Computed values

Hf3Ti4CN6 (space group R3m); r²SCAN+D3(BJ); DOS near E<sub>F</sub> (about ±0.4 eV) 0.343 states/eV per atom
Co<sub>3</sub>FeY<sub>2</sub>Si<sub>4</sub> (space group P-4m2); optB86b-vdW; DOS near E<sub>F</sub> (about ±0.4 eV) 0.606 states/eV per atom